First-principles data

We ran DFT (r2SCAN) on In4PtRh (P4/mmm) and found that its mean Rh Bader volume is 22.3 Å3, its mean Pt Bader volume is 25.6 Å3 and its mean In Bader volume is 20.2 Å3.
When PdTaZr2 (P4/mmm) is calculated with DFT (r2SCAN), the plasma frequency ωp is 5.05 eV, the root mean square (RMS) electron velocity on the Fermi surface is 4.82 ×10⁵ m/s, the product of resistivity and mean free path is 9.97 ×10⁻¹⁶ Ω m², the minimum plasma frequency is 4.08 eV, the largest principal plasma frequency is 5.47 eV and the ρλ product along the best axis is 8.79 ×10⁻¹⁶ Ω m².
When K2BiMoO8P (Ibca) is calculated with r2SCAN shifted to the HSE06 gap, the direct-transition absorption onset at α = 1 × 10⁴ cm⁻¹ is 4.87 eV, the calculated absorption onset relative to the band gap is 0.12 eV, the direct-transition absorption onset at α = 10 × 10⁴ cm⁻¹ is 4.91 eV, the direct contribution to the absorption coefficient at 589 nm is 0.00 per μm and the ideal solar cell efficiency η (thickness L = 0.5 μm, direct absorption) is 0.0 %.
When Bi2PtFeHf2 (I-42d) is calculated with DFT (r2SCAN), the calculated Eg^dir is 0.36 eV and the calculated Eg (with SOC) is 0.34 eV.